Simulation summary

Crystal	System	Theory	Remark	Result
amorphous multicomponent oxide with In, Ga and Zn cations in a mole ratio of 1:4:1	Zn atom (bonded to 4 O; 3.22 Å from the defect) at an O vacancy holding two H (charge +2; as one H on metal and a hydroxyl; the missing O was bonded to 2 Ga and 1 Zn; nearest metals Ga at 1.9 Å, Ga at 2.2 Å, Zn at 2.6 Å, Ga at 3.0 Å and Ga at 3.6 Å)	HSE06 on r2SCAN geometries	such values missed their lab check; a learned potential made the glass; the sign means little, as η is near 1	⁶⁷Zn NQCC (C_Q) -19.1 MHz
indium zinc oxide (amorphous, 2 In per 1 Zn)	Zn atom (neighbours O at 1.94, 1.97, 1.98 and 2.05 Å; nearest metal Zn at 2.49 Å; 3.64 Å from the defect) at interstitial H (charge +1; as a hydroxyl; nearest metals In at 2.6 Å, In at 2.7 Å, In at 2.7 Å, Zn at 2.8 Å and In at 2.9 Å)	r²SCAN	such values missed their lab check; a learned potential made the glass; includes a lasting rearrangement of the glass	⁶⁷Zn NQCC (C_Q) 26.8 MHz; quadrupolar asymmetry parameter ηQ 0.45
indium zinc oxide (amorphous, 1 In per 2 Zn)	Zn atom (with a share of the trapped electrons; neighbours O at 1.91 and 1.98 Å; nearest metal Zn at 2.46 Å; 1.92 Å from the defect) at an O vacancy holding one H (charge -1; as H on metal; the missing O was bonded to 5 Zn; nearest metals Zn at 1.8 Å, Zn at 1.9 Å, Zn at 2.1 Å, Zn at 2.2 Å and Zn at 2.3 Å)	r²SCAN	such values missed their lab check; a learned potential made the glass; it may ionize in a larger cell; metals trap two of the electrons, and in HSE06 such forms are almost never as stable as charge +1	⁶⁷Zn NQCC (C_Q) 41.3 MHz; quadrupolar asymmetry parameter ηQ 0.51
indium zinc oxide (amorphous, 1 In per 3 Zn)	Zn atom (bonded to 4 O; 3.42 Å from the defect) at an O vacancy (charge 0; the missing O was bonded to 1 In and 3 Zn; nearest metals Zn at 1.8 Å, Zn at 1.9 Å, In at 2.2 Å, Zn at 2.8 Å and Zn at 3.4 Å)	LAK on r2SCAN geometries	such values missed their lab check; a learned potential made the glass	⁶⁷Zn NQCC (C_Q) 16.3 MHz
gallium zinc oxide (amorphous, 1 Ga per 5 Zn)	Zn atom (bonded to 4 O at 1.91 to 1.99 Å), defect-free, quenched sample 7	HSE06 on r2SCAN geometries	such values missed their lab check; a learned potential made the glass	⁶⁷Zn NQCC (C_Q) 15.7 MHz
amorphous In-Zn oxide (In:Zn = 1:1)	Zn atom (bonded to 4 O; 3.42 Å from the defect) at an O vacancy holding two H (charge 0; as two H on metals; the missing O was bonded to 3 In; nearest metals In at 1.9 Å, In at 2.3 Å, In at 2.4 Å, Zn at 3.2 Å and Zn at 3.3 Å)	r²SCAN	such values missed their lab check; a learned potential made the glass; includes a lasting rearrangement of the glass	⁶⁷Zn NQCC (C_Q) 13.5 MHz; quadrupolar asymmetry parameter ηQ 0.06
amorphous multicomponent oxide with In, Ga and Zn cations in a mole ratio of 1:1:2	Zn atom (bonded to 4 O; 3.76 Å from the defect) at an O vacancy (charge +2; the missing O was bonded to 1 Ga and 3 Zn; nearest metals Zn at 2.1 Å, Zn at 2.3 Å, Ga at 2.9 Å, Zn at 2.9 Å and Zn at 3.4 Å)	r²SCAN	such values missed their lab check; a learned potential made the glass	⁶⁷Zn NQCC (C_Q) -18.8 MHz; quadrupolar asymmetry parameter ηQ 0.64
amorphous multicomponent oxide with In, Ga and Zn cations in a mole ratio of 3:1:1	Zn atom (bonded to 5 O; 3.93 Å from the defect) at an O vacancy (charge 0; the missing O was bonded to 2 In and 2 Zn; nearest metals In at 1.6 Å, In at 1.8 Å, Zn at 2.3 Å, Zn at 2.5 Å and Zn at 3.2 Å)	r²SCAN	such values missed their lab check; a learned potential made the glass; includes a lasting rearrangement of the glass	⁶⁷Zn NQCC (C_Q) -15.9 MHz; quadrupolar asymmetry parameter ηQ 0.78
amorphous In-Ga-Zn oxide (In:Ga:Zn = 3:2:1)	Zn atom (bonded to 4 O at 1.88 to 2.03 Å), defect-free, quenched sample 5	HSE06 on r2SCAN geometries	such values missed their lab check; a learned potential made the glass	⁶⁷Zn NQCC (C_Q) -23.7 MHz
amorphous multicomponent oxide with In, Ga and Zn cations in a mole ratio of 5:1:6	Zn atom (bonded to 4 O and 1 H; to 5 O without the defect; 2.22 Å from the defect) at an O vacancy holding one H (charge +1; as H on metal; the missing O was bonded to 2 In and 2 Zn; nearest metals In at 1.8 Å, In at 2.1 Å, Zn at 2.4 Å, Zn at 2.7 Å and Zn at 2.9 Å)	r²SCAN	such values missed their lab check; a learned potential made the glass; includes a lasting rearrangement of the glass	⁶⁷Zn NQCC (C_Q) 18.8 MHz; quadrupolar asymmetry parameter ηQ 0.84
gallium zinc oxide (amorphous, 5 Ga per 1 Zn)	Zn atom (bonded to 4 O; 4.00 Å from the defect) at an O vacancy holding one H (charge -1; as H on metal; the missing O was bonded to 2 Ga and 1 Zn; nearest metals Ga at 1.6 Å, Ga at 1.6 Å, Zn at 2.3 Å, Ga at 2.9 Å and Ga at 3.1 Å)	r²SCAN	such values missed their lab check; a learned potential made the glass; metals trap two of the electrons	⁶⁷Zn NQCC (C_Q) -15.6 MHz; quadrupolar asymmetry parameter ηQ 0.86
indium zinc oxide (amorphous, 1 In per 5 Zn)	Zn atom (bonded to 5 O; 3.67 Å from the defect) at an O vacancy (charge +2; the missing O was bonded to 1 In and 3 Zn; nearest metals Zn at 2.4 Å, Zn at 2.5 Å, Zn at 2.7 Å, Zn at 3.1 Å and In at 3.1 Å)	HSE06 on r2SCAN geometries	such values missed their lab check; a learned potential made the glass; includes a lasting rearrangement of the glass	⁶⁷Zn NQCC (C_Q) -20.5 MHz
gallium zinc oxide (amorphous, 1 Ga per 2 Zn)	Zn atom (bonded to 4 O; 3.76 Å from the defect) at an O vacancy (charge +2; the missing O was bonded to 1 Ga and 2 Zn; nearest metals Zn at 2.3 Å, Zn at 2.6 Å, Ga at 2.9 Å, Zn at 3.1 Å and Zn at 3.1 Å)	HSE06 on r2SCAN geometries	such values missed their lab check; a learned potential made the glass	⁶⁷Zn NQCC (C_Q) -24.7 MHz
amorphous multicomponent oxide with In, Ga and Zn cations in a mole ratio of 1:1:4	Zn atom (bonded to 4 O at 1.92 to 2.05 Å) (the lower in coupling of 2 such), defect-free, quenched sample 5	r²SCAN	such values missed their lab check; a learned potential made the glass	⁶⁷Zn NQCC (C_Q) -16.6 MHz; quadrupolar asymmetry parameter ηQ 0.59
gallium zinc oxide (amorphous, 1 Ga per 1 Zn)	Zn atom (bonded to 3 O; to 4 O without the defect; 1.89 Å from the defect) at an O vacancy (charge 0; the missing O was bonded to 1 Ga and 3 Zn; nearest metals Zn at 1.6 Å, Zn at 1.6 Å, Zn at 1.9 Å, Ga at 2.2 Å and Ga at 3.2 Å)	r²SCAN	such values missed their lab check; a learned potential made the glass	⁶⁷Zn NQCC (C_Q) 7.5 MHz; quadrupolar asymmetry parameter ηQ 0.79
amorphous multicomponent oxide with In, Ga and Zn cations in a mole ratio of 10:1:1	Zn atom (bonded to 4 O; 3.69 Å from the defect) at interstitial H (charge -1; as H on metal; nearest metals In at 1.9 Å, In at 2.2 Å, Ga at 2.9 Å, Zn at 2.9 Å and In at 3.1 Å)	LAK on r2SCAN geometries	such values missed their lab check; a learned potential made the glass; usually not the lowest form at this charge	⁶⁷Zn NQCC (C_Q) 18.2 MHz
gallium zinc oxide (amorphous, 2 Ga per 1 Zn)	Zn atom (bonded to 4 O; to 6 O without the defect; 2.45 Å from the defect) at an O vacancy holding one H (charge +1; as H on metal; the missing O was bonded to 2 Ga and 2 Zn; nearest metals Ga at 1.7 Å, Ga at 2.2 Å, Zn at 2.5 Å, Zn at 2.5 Å and Zn at 2.9 Å)	HSE06 on r2SCAN geometries	such values missed their lab check; a learned potential made the glass; the sign means little, as η is near 1	⁶⁷Zn NQCC (C_Q) -28.1 MHz
amorphous multicomponent oxide with In, Ga and Zn cations in a mole ratio of 1:3:6	Zn atom (neighbours O at 1.93, 2.00 and 2.05 Å; H at 1.66 Å; nearest metal Zn at 2.92 Å; 1.66 Å from the defect) at an O vacancy holding two H (charge 0; as two H on metals; the missing O was bonded to 4 Zn; nearest metals Zn at 1.8 Å, Zn at 2.1 Å, Zn at 2.4 Å, Zn at 2.8 Å and Ga at 3.4 Å)	LAK on r2SCAN geometries	such values missed their lab check; a learned potential made the glass	⁶⁷Zn NQCC (C_Q) -13.6 MHz; quadrupolar asymmetry parameter ηQ 0.42
amorphous multicomponent oxide with In, Ga and Zn cations in a mole ratio of 2:3:1	Zn atom (bonded to 4 O; 3.82 Å from the defect) at an O vacancy (charge +2; the missing O was bonded to 2 In and 2 Ga; nearest metals Ga at 2.4 Å, In at 2.5 Å, Ga at 2.6 Å, In at 2.9 Å and In at 3.6 Å)	r²SCAN	such values missed their lab check; a learned potential made the glass	⁶⁷Zn NQCC (C_Q) 13.7 MHz; quadrupolar asymmetry parameter ηQ 0.84
amorphous multicomponent oxide with In, Ga and Zn cations in a mole ratio of 4:1:1	Zn atom (bonded to 5 O; 3.38 Å from the defect) at interstitial H (charge +1; as a hydroxyl; nearest metals In at 2.5 Å, Zn at 2.5 Å, In at 2.6 Å, In at 2.8 Å and In at 3.0 Å)	r²SCAN	such values missed their lab check; a learned potential made the glass	⁶⁷Zn NQCC (C_Q) -12.1 MHz; quadrupolar asymmetry parameter ηQ 0.85
amorphous multicomponent oxide with In, Ga and Zn cations in a mole ratio of 2:1:2	Zn atom (bonded to 4 O at 1.94 to 2.05 Å) (the higher in coupling of 2 such), defect-free, quenched sample 5	r²SCAN	such values missed their lab check; a learned potential made the glass	⁶⁷Zn NQCC (C_Q) 24.9 MHz; quadrupolar asymmetry parameter ηQ 0.20
low-density amorphous InGaZnO₄ (5.24 g/cm³)	Zn atom (bonded to 4 O; to 5 O without the defect; 2.73 Å from the defect) at interstitial H (charge +1; as a hydroxyl; nearest metals Ga at 2.4 Å, In at 2.6 Å, Zn at 2.7 Å, Ga at 2.9 Å and Zn at 3.4 Å)	HSE06 on r2SCAN geometries	such values missed their lab check; a learned potential made the glass	⁶⁷Zn NQCC (C_Q) 14.9 MHz
amorphous In-Ga-Zn oxide (In:Ga:Zn = 2:1:3)	Zn atom (bonded to 4 O; 3.24 Å from the defect) at interstitial H (charge -1; as a hydroxyl; nearest metals Ga at 2.3 Å, Zn at 2.6 Å, Ga at 2.6 Å, In at 2.8 Å and In at 2.8 Å)	LAK on r2SCAN geometries	such values missed their lab check; a learned potential made the glass; metals trap two of the electrons, and in HSE06 such forms are almost never as stable as charge +1; includes a lasting rearrangement of the glass; the sign means little, as η is near 1	⁶⁷Zn NQCC (C_Q) 19.0 MHz